Relaxed structures from a DFT study of the etch step *AsH + HCl(g) → Cl (on 1 In) + *AsH-H (HCl splitting its H-Cl bond; once the site has reacted with 1 HCl) on bare In0.5Ga0.5As(110)

They can include metastable forms, forms that only their symmetry keeps from distorting, and reference structures, such as a clean host or a free molecule. Many lattices were held, and may come from another functional. Learned potentials proposed many of the starting structures, and made any amorphous part.

A slab (30 As, 1 Cl, 15 Ga, 1 H and 15 In atoms), relaxed in r2SCAN+rVV10 with the first 24 atoms held:
62
Lattice="10.1604 0 0 -0.0606 14.3474 0 0 0 22.5" pbc="T T F"
As 9.29 2.441 6
As 2.495 7.223 6.001
As 5.863 12.005 6.002
As 2.868 0.101 6.187
As 6.235 4.884 6.186
As 9.6 9.665 6.185
In 0.324 0.246 6.726
In 3.692 5.027 6.726
In 7.057 9.808 6.729
Ga 7.025 2.679 6.833
Ga 0.23 7.46 6.834
Ga 3.598 12.243 6.835
As 5.894 1.146 8.337
In 0.028 3.471 8.277
As 9.26 5.927 8.338
In 3.393 8.253 8.278
As 2.467 10.711 8.339
In 6.761 13.036 8.279
Ga 3.418 1.101 8.382
Ga 6.785 5.884 8.382
Ga -0.008 10.668 8.379
As 2.648 3.445 8.492
As 6.013 8.226 8.495
As 9.381 13.01 8.493
As 5.913 4.748 10.408
As 9.299 9.55 10.445
As 2.507 14.338 10.449
In 6.862 2.301 10.475
As 9.48 2.276 10.545
Ga 3.424 4.695 10.494
In 0.05 7.082 10.5
As 2.676 7.056 10.538
Ga 6.814 9.47 10.484
As 6.047 11.826 10.528
In 3.417 11.872 10.497
Ga 0.022 14.255 10.491
As 2.56 3.562 12.503
As 5.891 8.318 12.485
As 9.29 13.105 12.5
As 6.046 0.969 12.582
Ga 0.1 3.448 12.605
In 6.832 5.887 12.587
Ga 3.425 8.206 12.615
As 2.657 10.569 12.64
Ga 6.822 12.993 12.58
In 3.411 1.086 12.726
As 9.451 5.802 12.674
In 0.029 10.641 12.7
Ga 7.237 2.394 14.101
Ga 3.704 12.164 14.144
Ga 0.332 7.423 14.177
In 7.033 9.837 14.248
In 0.346 0.249 14.296
As 5.897 4.393 14.573
In 3.217 4.901 14.658
As 9.502 2.6 14.836
As 2.672 7.441 14.823
As 6.052 12.179 14.786
As 9.495 9.469 14.988
As 2.753 14.218 15.012
H 6.654 5.026 15.72
Cl 2.445 3.553 16.472

A slab (30 As, 1 Cl, 15 Ga, 1 H and 15 In atoms), relaxed in r2SCAN+rVV10 with the first 24 atoms held:
62
Lattice="10.1604 0 0 -0.0606 14.3474 0 0 0 22.5" pbc="T T F"
As 9.29 2.441 6
As 2.495 7.223 6.001
As 5.863 12.005 6.002
As 2.868 0.101 6.187
As 6.235 4.884 6.186
As 9.6 9.665 6.185
In 0.324 0.246 6.726
In 3.692 5.027 6.726
In 7.057 9.808 6.729
Ga 7.025 2.679 6.833
Ga 0.23 7.46 6.834
Ga 3.598 12.243 6.835
As 5.894 1.146 8.337
In 0.028 3.471 8.277
As 9.26 5.927 8.338
In 3.393 8.253 8.278
As 2.467 10.711 8.339
In 6.761 13.036 8.279
Ga 3.418 1.101 8.382
Ga 6.785 5.884 8.382
Ga -0.008 10.668 8.379
As 2.648 3.445 8.492
As 6.013 8.226 8.495
As 9.381 13.01 8.493
As 5.925 4.772 10.44
As 9.292 9.55 10.437
As 2.489 14.313 10.423
As 9.459 2.247 10.504
In 6.832 2.312 10.486
Ga 3.44 4.694 10.487
In 0.05 7.095 10.488
As 2.677 7.059 10.544
Ga 6.808 9.474 10.494
As 6.056 11.843 10.549
In 3.429 11.857 10.498
Ga 0.015 14.227 10.505
Ga 0.107 3.494 12.469
As 2.557 3.503 12.483
As 5.904 8.327 12.508
As 9.296 13.126 12.515
As 6.011 0.992 12.596
As 9.43 5.801 12.646
Ga 3.432 8.255 12.603
Ga 6.835 13.007 12.627
In 3.369 1.003 12.704
In 6.801 5.865 12.69
In -0.006 10.646 12.693
As 2.628 10.595 12.652
Ga 6.919 2.611 14.117
Ga 0.321 7.406 14.144
Ga 3.721 12.161 14.165
In 3.637 5.06 14.253
In 7.052 9.852 14.286
As 9.333 2.281 14.416
In 0.201 14.133 14.692
As 2.665 7.4 14.8
As 6.053 12.187 14.823
As 6.113 4.686 14.993
As 9.523 9.453 14.989
As 2.779 14.222 15.014
H 9.66 3.23 15.549
Cl 9.201 13.15 16.526

A slab (30 As, 1 Cl, 15 Ga, 1 H and 15 In atoms), relaxed in r2SCAN+rVV10 with the first 24 atoms held:
62
Lattice="10.1604 0 0 -0.0606 14.3474 0 0 0 22.5" pbc="T T F"
As 9.29 2.441 6
As 2.495 7.223 6.001
As 5.863 12.005 6.002
As 2.868 0.101 6.187
As 6.235 4.884 6.186
As 9.6 9.665 6.185
In 0.324 0.246 6.726
In 3.692 5.027 6.726
In 7.057 9.808 6.729
Ga 7.025 2.679 6.833
Ga 0.23 7.46 6.834
Ga 3.598 12.243 6.835
As 5.894 1.146 8.337
In 0.028 3.471 8.277
As 9.26 5.927 8.338
In 3.393 8.253 8.278
As 2.467 10.711 8.339
In 6.761 13.036 8.279
Ga 3.418 1.101 8.382
Ga 6.785 5.884 8.382
Ga -0.008 10.668 8.379
As 2.648 3.445 8.492
As 6.013 8.226 8.495
As 9.381 13.01 8.493
As 5.93 4.775 10.44
As 9.302 9.536 10.433
As 2.498 14.321 10.439
In 6.834 2.319 10.483
As 9.461 2.266 10.523
Ga 3.446 4.691 10.489
In 0.055 7.071 10.503
As 2.68 7.052 10.535
Ga 6.819 9.455 10.495
As 6.057 11.83 10.545
In 3.426 11.86 10.497
Ga 0.022 14.256 10.481
Ga 0.168 3.536 12.466
As 2.604 3.584 12.506
As 5.905 8.278 12.482
As 9.274 13.07 12.473
As 6.024 0.994 12.607
Ga 3.438 8.188 12.622
As 2.659 10.558 12.637
Ga 6.799 12.997 12.626
In 3.394 1.094 12.687
In 6.776 5.807 12.733
As 9.424 5.814 12.674
In 0.028 10.6 12.691
Ga 6.86 2.638 14.154
Ga 0.384 7.386 14.175
Ga 3.717 12.125 14.151
In 0.439 0.041 14.297
In 7.047 9.783 14.251
As 9.302 2.339 14.411
In 3.46 4.87 14.645
As 2.709 7.39 14.811
As 6.059 12.132 14.811
As 6.092 4.692 15.032
As 9.516 9.437 14.979
As 2.824 14.217 15.028
H 9.763 3.165 15.584
Cl 2.307 3.525 16.3

A slab (30 As, 1 Cl, 15 Ga, 1 H and 15 In atoms), relaxed in r2SCAN+rVV10 with the first 24 atoms held:
62
Lattice="10.1604 0 0 -0.0606 14.3474 0 0 0 25" pbc="T T F"
As 9.29 2.441 6
As 2.495 7.223 6.001
As 5.863 12.005 6.002
As 2.868 0.101 6.187
As 6.235 4.884 6.186
As 9.6 9.665 6.185
In 0.324 0.246 6.726
In 3.692 5.027 6.726
In 7.057 9.808 6.729
Ga 7.025 2.679 6.833
Ga 0.23 7.46 6.834
Ga 3.598 12.243 6.835
As 5.894 1.146 8.337
In 0.028 3.471 8.277
As 9.26 5.927 8.338
In 3.393 8.253 8.278
As 2.467 10.711 8.339
In 6.761 13.036 8.279
Ga 3.418 1.101 8.382
Ga 6.785 5.884 8.382
Ga -0.008 10.668 8.379
As 2.648 3.445 8.492
As 6.013 8.226 8.495
As 9.381 13.01 8.493
As 5.913 4.751 10.408
As 9.297 9.552 10.445
In 6.859 2.304 10.473
As 9.477 2.275 10.542
Ga 3.424 4.695 10.497
In 0.05 7.086 10.502
As 2.676 7.055 10.537
Ga 6.813 9.47 10.488
As 6.043 11.825 10.526
In 3.413 11.876 10.493
Ga 0.021 14.255 10.491
As 2.506 14.342 10.45
As 2.558 3.564 12.507
As 5.894 8.318 12.49
As 9.282 13.103 12.496
As 6.046 0.973 12.582
Ga 0.097 3.45 12.597
In 6.837 5.888 12.586
Ga 3.428 8.206 12.612
As 2.651 10.565 12.63
Ga 6.814 12.994 12.575
In 3.411 1.09 12.727
As 9.455 5.805 12.676
In 0.025 10.64 12.703
Ga 7.239 2.399 14.101
Ga 3.696 12.163 14.126
Ga 0.333 7.422 14.186
In 0.339 0.249 14.288
In 7.032 9.841 14.253
As 5.897 4.397 14.569
In 3.216 4.901 14.663
As 9.506 2.604 14.832
As 2.675 7.443 14.823
As 6.041 12.18 14.778
As 9.494 9.471 14.992
As 2.746 14.212 15.004
H 6.655 5.028 15.716
Cl 2.462 3.569 16.497

A slab (30 As, 2 Cl, 15 Ga, 2 H and 15 In atoms), relaxed in r2SCAN+rVV10 with the first 24 atoms held:
64
Lattice="10.1604 0 0 -0.0606 14.3474 0 0 0 25" pbc="T T F"
As 9.29 2.441 6
As 2.495 7.223 6.001
As 5.863 12.005 6.002
As 2.868 0.101 6.187
As 6.235 4.884 6.186
As 9.6 9.665 6.185
In 0.324 0.246 6.726
In 3.692 5.027 6.726
In 7.057 9.808 6.729
Ga 7.025 2.679 6.833
Ga 0.23 7.46 6.834
Ga 3.598 12.243 6.835
As 5.894 1.146 8.337
In 0.028 3.471 8.277
As 9.26 5.927 8.338
In 3.393 8.253 8.278
As 2.467 10.711 8.339
In 6.761 13.036 8.279
Ga 3.418 1.101 8.382
Ga 6.785 5.884 8.382
Ga -0.008 10.668 8.379
As 2.648 3.445 8.492
As 6.013 8.226 8.495
As 9.381 13.01 8.493
As 5.914 4.75 10.408
As 9.294 9.55 10.442
As 2.569 0.001 10.454
In 6.858 2.303 10.476
As 9.479 2.275 10.542
Ga 3.426 4.69 10.501
In 0.051 7.086 10.5
As 2.676 7.05 10.533
Ga 6.809 9.467 10.489
As 6.042 11.823 10.524
In 3.412 11.881 10.492
Ga 0.024 14.255 10.491
As 2.561 3.562 12.52
As 5.888 8.319 12.488
As 9.28 13.095 12.491
As 6.053 0.967 12.586
Ga 0.099 3.447 12.599
In 6.843 5.893 12.583
Ga 3.42 8.205 12.604
As 2.647 10.566 12.624
Ga 6.813 12.983 12.577
In 3.417 1.087 12.735
As 9.459 5.802 12.672
In 0.02 10.634 12.702
Ga 7.24 2.395 14.107
Ga 3.695 12.152 14.128
Ga 0.336 7.423 14.179
In 0.335 0.235 14.285
In 7.025 9.825 14.269
As 5.918 4.399 14.566
In 3.258 4.934 14.641
As 9.511 2.592 14.83
As 2.675 7.458 14.822
As 6.039 12.173 14.782
As 9.494 9.467 14.993
As 2.74 14.201 15.005
H 6.66 5.027 15.721
Cl 2.535 3.655 16.567
H 3.879 5.024 17.67
Cl 4.714 5.978 17.977

A slab (30 As, 2 Cl, 15 Ga, 2 H and 15 In atoms), relaxed in r2SCAN+rVV10 with the first 24 atoms held:
64
Lattice="10.1604 0 0 -0.0606 14.3474 0 0 0 25" pbc="T T F"
As 9.29 2.441 6
As 2.495 7.223 6.001
As 5.863 12.005 6.002
As 2.868 0.101 6.187
As 6.235 4.884 6.186
As 9.6 9.665 6.185
In 0.324 0.246 6.726
In 3.692 5.027 6.726
In 7.057 9.808 6.729
Ga 7.025 2.679 6.833
Ga 0.23 7.46 6.834
Ga 3.598 12.243 6.835
As 5.894 1.146 8.337
In 0.028 3.471 8.277
As 9.26 5.927 8.338
In 3.393 8.253 8.278
As 2.467 10.711 8.339
In 6.761 13.036 8.279
Ga 3.418 1.101 8.382
Ga 6.785 5.884 8.382
Ga -0.008 10.668 8.379
As 2.648 3.445 8.492
As 6.013 8.226 8.495
As 9.381 13.01 8.493
As 5.907 4.732 10.414
As 9.292 9.546 10.434
As 2.584 0.007 10.47
In 6.852 2.281 10.491
As 9.472 2.255 10.525
Ga 3.423 4.72 10.478
In 0.028 7.076 10.516
As 2.656 7.063 10.539
Ga 6.808 9.486 10.479
As 6.047 11.833 10.519
In 3.42 11.874 10.499
Ga 0.032 14.236 10.498
As 2.575 3.537 12.472
In 6.809 6.048 12.488
As 5.888 8.446 12.491
As 9.28 13.069 12.482
As 6.091 0.913 12.607
Ga 0.09 3.421 12.563
Ga 3.436 8.248 12.58
As 2.633 10.588 12.632
Ga 6.814 12.89 12.631
As 9.423 5.792 12.705
In -0.008 10.605 12.714
In 3.452 1.054 12.782
Ga 7.417 2.223 14.099
Ga 0.265 7.507 14.177
Ga 3.756 12.105 14.167
In 0.421 0.133 14.264
As 6.322 4.38 14.585
In 2.761 5.059 14.555
In 6.873 9.596 14.649
As 9.651 2.507 14.817
As 2.622 7.572 14.822
As 6.075 12.107 14.823
As 9.471 9.521 14.998
As 2.796 14.157 15.04
H 4.977 4.085 15.214
H 7.004 4.954 15.795
Cl 5.951 7.994 16.219
Cl 2.679 3.596 16.43

A slab (30 As, 2 Cl, 15 Ga, 2 H and 15 In atoms), relaxed in r2SCAN+rVV10 with the first 24 atoms held:
64
Lattice="10.1604 0 0 -0.0606 14.3474 0 0 0 25" pbc="T T F"
As 9.29 2.441 6
As 2.495 7.223 6.001
As 5.863 12.005 6.002
As 2.868 0.101 6.187
As 6.235 4.884 6.186
As 9.6 9.665 6.185
In 0.324 0.246 6.726
In 3.692 5.027 6.726
In 7.057 9.808 6.729
Ga 7.025 2.679 6.833
Ga 0.23 7.46 6.834
Ga 3.598 12.243 6.835
As 5.894 1.146 8.337
In 0.028 3.471 8.277
As 9.26 5.927 8.338
In 3.393 8.253 8.278
As 2.467 10.711 8.339
In 6.761 13.036 8.279
Ga 3.418 1.101 8.382
Ga 6.785 5.884 8.382
Ga -0.008 10.668 8.379
As 2.648 3.445 8.492
As 6.013 8.226 8.495
As 9.381 13.01 8.493
As 5.919 4.747 10.409
As 9.301 9.55 10.447
As 2.508 14.337 10.449
In 6.861 2.302 10.472
As 9.48 2.275 10.542
Ga 3.429 4.694 10.5
In 0.053 7.084 10.501
As 2.678 7.053 10.536
Ga 6.817 9.469 10.486
As 6.046 11.822 10.522
In 3.418 11.87 10.494
Ga 0.023 14.253 10.492
As 2.56 3.562 12.507
As 5.895 8.318 12.471
As 9.28 13.098 12.497
As 6.045 0.965 12.574
Ga 0.1 3.448 12.6
In 6.844 5.892 12.588
Ga 3.432 8.209 12.606
As 2.658 10.568 12.637
Ga 6.811 12.985 12.577
In 3.411 1.086 12.725
As 9.464 5.805 12.678
In 0.033 10.642 12.702
Ga 7.242 2.39 14.089
Ga 3.705 12.163 14.14
Ga 0.347 7.43 14.18
In 0.338 0.244 14.288
In 6.99 9.802 14.287
As 5.906 4.391 14.566
In 3.228 4.899 14.662
As 9.506 2.6 14.833
As 2.687 7.444 14.82
As 6.051 12.176 14.782
As 9.488 9.469 14.978
As 2.745 14.215 15.007
H 6.664 5.013 15.718
Cl 2.445 3.592 16.502
Cl 6.094 8.168 16.625
H 7.348 8.239 16.908

A slab (30 As, 2 Cl, 15 Ga, 2 H and 15 In atoms), relaxed in r2SCAN+rVV10 with the first 24 atoms held:
64
Lattice="10.1604 0 0 -0.0606 14.3474 0 0 0 25" pbc="T T F"
As 9.29 2.441 6
As 2.495 7.223 6.001
As 5.863 12.005 6.002
As 2.868 0.101 6.187
As 6.235 4.884 6.186
As 9.6 9.665 6.185
In 0.324 0.246 6.726
In 3.692 5.027 6.726
In 7.057 9.808 6.729
Ga 7.025 2.679 6.833
Ga 0.23 7.46 6.834
Ga 3.598 12.243 6.835
As 5.894 1.146 8.337
In 0.028 3.471 8.277
As 9.26 5.927 8.338
In 3.393 8.253 8.278
As 2.467 10.711 8.339
In 6.761 13.036 8.279
Ga 3.418 1.101 8.382
Ga 6.785 5.884 8.382
Ga -0.008 10.668 8.379
As 2.648 3.445 8.492
As 6.013 8.226 8.495
As 9.381 13.01 8.493
As 5.908 4.735 10.405
As 9.301 9.56 10.44
As 2.503 14.332 10.444
In 6.859 2.287 10.486
As 9.481 2.269 10.547
Ga 3.432 4.682 10.503
As 2.668 7.044 10.522
In 0.041 7.098 10.494
Ga 6.821 9.487 10.475
As 6.042 11.832 10.525
In 3.414 11.865 10.502
Ga 0.017 14.239 10.501
As 2.551 3.545 12.523
Ga 3.534 8.314 12.459
As 5.967 8.406 12.489
As 9.275 13.075 12.5
As 6.056 0.942 12.592
Ga 0.083 3.428 12.619
As 9.396 5.781 12.633
In 6.778 5.946 12.557
Ga 6.807 12.934 12.618
In 3.417 1.061 12.72
In -0.018 10.601 12.734
As 2.629 10.592 12.661
Ga 7.246 2.359 14.114
Ga 0.09 7.444 14.162
Ga 3.737 12.162 14.168
In 0.34 0.215 14.285
As 2.519 7.173 14.422
As 5.982 4.415 14.577
In 3.352 4.689 14.738
In 6.842 9.64 14.652
As 9.51 2.573 14.846
As 6.064 12.152 14.811
As 9.462 9.494 15.033
As 2.744 14.212 15.008
H 2.881 8.023 15.611
H 6.667 5.061 15.754
Cl 5.755 8.14 16.221
Cl 2.475 3.662 16.672
